Simulation summary

| Crystal | System | Theory | Remark | Result |
|---|---|---|---|---|
| PH₃ on clean TaC(100) | coverage 0.78 per nm², intact | rev-vdW-DF2 | the same calculation in r2SCAN+rVV10 missed its lab check | E_slab+ads − E_slab − E_ads,free -0.96 eV |
| MoO₂ on Si-terminated Mo₃Si(110) with 11.8 O atoms per nm² preadsorbed | 1.35 nm² cell | r²SCAN+rVV10//rev-vdW-DF2 | the same calculation in rev-vdW-DF2 missed its lab check on clean surfaces; the surface itself rearranges; the layer rearranges into a higher form than its reference, and a lower one may exist; the layer has a lower arrangement that the search missed | chemisorption or physisorption energy (negative if bound) -5.75 eV; ΔΔE_ads vs. clean surface (positive = weaker binding) 0.19 eV |
| SiMe3Cl adsorbed on graphite(0001) | coverage 0.77 per nm², intact | rev-vdW-DF2//r²SCAN+rVV10 | not checked against measurements | E_slab+ads − E_slab − E_ads,free -0.39 eV |
| Zr(NEtMe)4 adsorbed on bare InP(110) | coverage 0.51 per nm², intact | HSE06-D3//r²SCAN+rVV10 | the same calculation in r2SCAN+rVV10 missed its lab check | E_slab+ads − E_slab − E_ads,free -2.42 eV |